vdW-DF3-opt1 run on Mg4CsPAs2 in P4/mmm, no. 123 finished: elastic stiffness c13 = 12.68 GPa, elastic stiffness c33 = 45.02 GPa, elastic stiffness c44 = 15.40 GPa, ν_VRH = 0.209, longitudinal acoustic velocity (polycrystalline average) = 4.309 km/s, transverse sound velocity v_t of the polycrystalline aggregate = 2.613 km/s
LDA run on CrV3 in P4/mmm, no. 123 finished: near-Fermi-level density of states (DOS, window half-width ≈ 0.2 eV) = 1.355 states/eV per atom, average band velocity magnitude at E_F = 3.862 10⁵ m/s
MACE-MPA-0 (machine-learned potential) run on HgLi2Br4 in P-42m, no. 111 finished: volume = 31.2 A^3/atom
PBEsol run on AgGa2Ge in P4/mmm, on the lattice of MgGa2Ge finished: average nearest-neighbour interatomic distance = 2.916 Å, average Ag-site bond length (12 nearest neighbors) = 2.942 Å